First-principles data

At the DFT (PBE) level, PbZrO2Se in P4/mmm (6 GPa) shows a calculated minimum direct band gap of 1.071 eV.